* CH3NCH2 adsorbate on Mo(110): detailed balance with unit sticking on optB88-vdW//rev-vdW-DF2 (remark: the same calculation in rev-vdW-DF2 missed its lab check on binding energies) log10(k_des/s⁻¹) at 200 °C -9.5, log10(k_des/s⁻¹) at 300 °C -4.8, log10(k_des/s⁻¹) at 400 °C -1.5
* Ru substituted for Al at the (211) twin boundary of θ-phase CuAl2, one impurity atom per 0.74 nm²: r2SCAN meta-GGA (remark: not checked against measurements) Rice-Wang ΔW_sep per solute, no solute migration to a better surface site after cleavage (< 0 embrittling) 1.50 eV, work of separation with solute minus that without, per area (solute not moved to another surface site after cleavage) 0.33 J m-2, as-cleaved fracture-surface segregation energy relative to substitutional solute in bulk CuAl2 (negative = attractive) 0.38 eV
* Ge0.875Sn0.125 (001) 2x1, clean, fully strained to Ge, in-plane strain −1.9%, reaction SiH2Cl2(g) → SiHCl2* + H* (dissociative adsorption) at the two atoms of one dimer (bare Ge and bare Ge), surface cell area 2.56 nm²: rev-vdW-DF2//r2SCAN+rVV10 (remark: not checked against measurements; one random arrangement of the alloy) adsorption energy before reaction (negative if bound) -0.34 eV, reaction energy relative to the separated reactants -1.28 eV
* N loss from adsorbed MoNF2 to give MoF2* and N* on β-Mo2N(001) with Mo/N termination: r2SCAN+rVV10//rev-vdW-DF2 (remark: this method puts whole depositions too far uphill) ΔE_rxn (species adsorbed separately) 0.10 eV
* monoclinic ZrO2 (space group P21/c), interstitial Zr, charge -1, spin 1/2, about C1 symmetry, nucleus: O with 4 Zr at 2.14 to 2.26 Å, 2.15 Å from the atom with the most spin: DD-PBE0 on HSE06 geometries a_iso(¹⁷O) -5.31 MHz, ¹⁷O axial hyperfine parameter b with A∥ = a + 2b -2.31 MHz, Voronoi atomic spin population ρ 0.017 electrons
* gaseous BMe2(OSiH3), name: dimethyl(siloxy)borane: ωB97X-D3(BJ) Hirshfeld atomic charge of B 0.25 e, Hirshfeld charge per methyl ligand -0.06 e, Hirshfeld charge on the siloxo ligand -0.13 e
* fluorinated wurtzite ZnO(10-10) with 11.9 F/nm², reaction Zn(NH2)* + F* + NH3(g) → Zn(NH2)2* + HF(g) at a top Zn atom (originally bonded to 4 F and 1 O), surface unit cell of 1.34 nm²: rev-vdW-DF2//r2SCAN+rVV10 (remark: not checked against measurements; the surface is metastable, as it has a lower form) ΔE_rxn for the ligand-uptake step 0.26 eV
* reaction Al(acac)(CH3)* → Al(CH3)* + acac* on Co(0001), acac: acetylacetonate: rev-vdW-DF2 breaking Al-O bond distance at the TS 2.71 Å, imaginary frequency of the transition state (magnitude, rigid slab) 77 cm^-1, q_ads(TS), net Bader charge -0.19 e, ZPE correction to the forward barrier -0.04 eV
* MoO2Br2 (space group Cc, #9): optB88-vdW//rev-vdW-DF2 (remark: not checked against measurements; has imaginary modes) harmonic ΔG_f(200 °C) with respect to Mo(s), O2(g, 1 bar) and Br2(g, 1 bar) -1.238 eV atom⁻¹, harmonic ΔG_f(300 °C) with respect to Mo(s), O2(g, 1 bar) and Br2(g, 1 bar) -1.173 eV atom⁻¹, harmonic ΔG_f(400 °C) with respect to Mo(s), O2(g, 1 bar) and Br2(g, 1 bar) -1.108 eV atom⁻¹
* otherwise H-passivated 4H-SiC(000-1), reaction SiHCl3(g) → SiHCl2* + Cl* (dissociative adsorption) at two neighbouring top atoms (bare C and bare C), surface cell area 0.98 nm²: r2SCAN+rVV10 (remark: its electronic state is in doubt) Bader net atomic charge on the reacting Si atom, transition state 2.83 e, Bader net atomic charge on the reacting Cl atom, transition state -0.71 e
* Si (space group Fd-3m, #227), Si knock-on, single 15.7 eV recoil event, 4 Si nearest neighbours, 144-atom supercell at 0 K, initial velocity ~3° from [221] and 19° from the vector to one of those neighbours, aimed to miss the Si atom 2.2 Å ahead by 0.8 Å: r2SCAN meta-GGA (remark: not checked against measurements) max. PE over trajectory frames (perfect lattice taken as zero) 13.69 eV
* gas-phase dissociative electron attachment e⁻ + InMe2(Me-amd) → InMe2⁻ + Me-amd, Me-amd: N,N'-dimethylacetamidinato: PBE0-D3(BJ)//ωB97X-D3(BJ) (remark: not checked against measurements) thermochemical threshold E_th(0 K) 2.32 eV